Computed values

monoclinic TlAsP2Se6 [P2_1]
functional: PBEsol
electron band mass: 0.35 mₑ

hexagonal ordered CuIn0.5Ga0.5O2 [P-6m2]
functional: r²SCAN
electron band mass: 0.52 mₑ

hexagonal GdSH [P-6m2]
functional: PBEsol+SOC
electron band mass: 0.73 mₑ

moganite (SiO2) [C2/c], +1.5% uniaxial strain along [100]
functional: r²SCAN
electron band mass: 0.50 mₑ
measured: SiO2 (amorphous): electron mass = 0.5 m_e (film, tunnelling effective mass, thermally grown thin oxide, Fowler-Nordheim tunnelling)

monoclinic C7H8Cl2O4 [C2], at 8 GPa
functional: r2SCAN+D3(BJ)-ATM
electron band mass: 3.77 mₑ

fergusonite LaNbO4, +0.75% shear strain between [100] and [010]
functional: r2SCAN+D3(BJ)-ATM+SOC
electron band mass: 1.28 mₑ

monoclinic ordered Cd2Ge0.5Si0.5O4 [P2/m]
functional: PBEsol
electron band mass: 0.17 mₑ

2H-Si, +0.75% shear strain between [11-20] and [0001]
functional: HSE06
remark: doubtful
electron band mass: 0.27 mₑ
measured: unstrained Si (phase not stated): electron mass = 0.19 m_e (lowest value of the anisotropic mass)

trigonal ordered Ga0.75Al0.25P0.25As0.75 [P3m1]
functional: PBEsol
electron band mass: 0.13 mₑ

triclinic C6H16O4P2 [P-1], at 2 GPa
functional: HSE06+D3
electron band mass: 0.98 mₑ

tetragonal CaTiO3 [I4/mcm], -0.75% uniaxial strain along [110]
functional: AM05
remark: doubtful
electron band mass: 0.75 mₑ

monoclinic CsAsF4 [C2]
functional: r²SCAN
electron band mass: 1.39 mₑ

V2OH2F2 [C2/c], +3.6% shear strain between [010] and [001]
functional: r²SCAN
remark: doubtful
electron band mass: 4.82 mₑ

orthorhombic Nb2MoO8 [Cmm2]
functional: HSE06
electron band mass: 1.41 mₑ

triclinic C4H8N3O4P [P1]
functional: PBEsol+D3(BJ)
remark: doubtful
electron band mass: 5.02 mₑ

rhombohedral Be2Zn5S5Se2 [R3m]
functional: PBEsol
electron band mass: 0.19 mₑ

Ge3Sn2Se2Te3 [C2/m]
functional: HISS
remark: doubtful: the gap is so narrow that the bands may be inverted
electron band mass: 0.12 mₑ

tetragonal Ba4CuAuBi2 [P4/mmm]
functional: LDA
remark: doubtful: the gap is so narrow that the bands may be inverted
electron band mass: 0.12 mₑ

trigonal HgSe [P3_221], +1.6% uniaxial strain along [1-100]
functional: PBEsol
remark: doubtful: two programs disagree under PBEsol
electron band mass: 1.05 mₑ
measured: unstrained HgSe (F-43m): electron mass = 0.03 m_e (density-of-states)

monoclinic Ag2CO3, -1% uniaxial strain along [001]
functional: PBEsol
remark: doubtful: it relaxed to a cell whose proportions differ from the given one's by over 8%
electron band mass: 0.77 mₑ

tetragonal NaClF [I4/mmm], +0.8% biaxial strain in the (110) plane
functional: mBEEF
electron band mass: 1.21 mₑ

trigonal SnZnSSe [P3m1], +3% biaxial strain in the (0001) plane
functional: rev-vdW-DF2
electron band mass: 0.13 mₑ

orthorhombic ordered Mg0.25Cd0.25Zn0.25Hg0.25Te [Pmm2], -1% uniaxial strain along [010]
functional: mBJ
electron band mass: 0.16 mₑ

monoclinic IrSbP [P2_1/c]
functional: r²SCAN
electron band mass: 1.42 mₑ

Pb2SnSiP4 [I-4]
functional: rVV10+U
remark: doubtful: the gap is so narrow that the bands may be inverted
electron band mass: 0.35 mₑ

monoclinic C14H14Cl2N2O4Pt [C2/c], at 4.5 GPa
functional: HSE06+D3
electron band mass: 2.75 mₑ

trigonal SrMoTeO6 [P312], on the lattice of SrMnTeO6
functional: HSE06
electron band mass: 2.32 mₑ

monoclinic C2N4O4Se3 [C2/c]
functional: r2SCAN+D3(BJ)
electron band mass: 2.10 mₑ

h-BN [P6_3/mmc], -4.5% biaxial strain in the (0001) plane, other dimensions held
functional: r2SCAN+rVV10
electron band mass: 0.55 mₑ

C12H24N2S2 [P-1]
functional: r2SCAN+D3(BJ)-ATM+SOC
electron band mass: 3.55 mₑ

pseudobrookite MgTi2O5, +5.4% shear strain between [010] and [100]
functional: r²SCAN
remark: doubtful
electron band mass: 1.89 mₑ

n-butane (C4H10), at 3 GPa
functional: SCC-DFTB+LJ (tight binding)
remark: doubtful
electron band mass: 1.02 mₑ